## LiBrO$_{4}$·3H$_{2}$O in P6$_{3}$mc, #186
r²SCAN+rVV10 and r²SCAN results
largest shear thickness coupling k2: 0.3 %
largest clamped film e31f: 0.05 C/m²
largest harvesting figure: 0.06 GPa

## Mg$_{5}$MnSb$_{4}$ in P3m1, #156
r²SCAN+rVV10 and PBEsol+U results
largest shear thickness coupling k2: 0.3 %
largest clamped film e31f: 0.18 C/m²
largest harvesting figure: 0.14 GPa

## TiIrZnAl in F-43m
DFT-r2SCAN results
largest shear thickness coupling k2: 0.6 %
largest clamped film e31f: 0.57 C/m²
largest harvesting figure: 0.7 GPa

## Li4Al3Ge3O12I in P-43n
DFT-r2SCAN results
largest shear thickness coupling k2: 1.4 %
largest clamped film e31f: 0.17 C/m²
largest harvesting figure: 0.58 GPa

## F$_{6}$Li$_{2}$Si in P321, #150
DFT-r2SCAN results
largest shear thickness coupling k2: 0.5 %
largest clamped film e31f: 0.16 C/m²
largest harvesting figure: 0.48 GPa

## BiSb$_{3}$Te$_{6}$ in Cm, #8
r²SCAN+rVV10 and r²SCAN results
largest shear thickness coupling k2: 0.2 %
largest clamped film e31f: 0.27 C/m²
largest harvesting figure: 0.1 GPa

## clinohedrite (CaZnSiO$_{4}$·H$_{2}$O)
DFT-r2SCAN results
largest shear thickness coupling k2: 1.8 %
largest clamped film e31f: 0.27 C/m²
largest harvesting figure: 1.1 GPa

## BaMgPSbSr in Cmc2$_{1}$, #36
r²SCAN+rVV10 and r²SCAN results
largest shear thickness coupling k2: 7.1 %
largest clamped film e31f: 0.70 C/m²
largest harvesting figure: 3.6 GPa